First-principles data

crystal & system & method & remark & segregation energy relative to the middle of the film (negative = favorable) [eV per Y] \\
\hline
freestanding (111) film of cubic-phase CeO₂ (fluorite, space group Fm-3m) with a thickness of 6 cation layers & p(1×2), clean surfaces, 2 Y on Ce sites plus 1 O vacancy per 102 Å², dopants one cation layer below the surface & one-shot HSE06 on r2SCAN+rVV10 orbitals and geometries & the same calculation in r2SCAN+rVV10 missed its lab check & -0.221 \\
slab model of the orthorhombic Pca21 ZrO₂ (111) surface (free-standing, 6 cation layers) & polar axis c, 1 OH⁻ on the positive face and 1 H⁺ on the negative face, with 2 Y for Zr and 1 O vacancy per 46 Å² cell, dopants in the outermost cation layer at the positive face & one-shot HSE06 on r2SCAN+rVV10 orbitals and geometries & the same calculation in r2SCAN+rVV10 missed its lab check; includes a lasting rearrangement of the host & -1.069 \\